KNbO<sub>3</sub> (perovskite), (111)-oriented film under -2% biaxial strain, space group R3m, pseudocubic setting with a ≤ b ≤ c / DFT (PBEsol) (remark: not checked against measurements) / polar displacement parallel to a averaged over niobium sites 0.093 Å / polar displacement parallel to b averaged over niobium sites 0.093 Å / average Nb polar off-centering along c 0.093 Å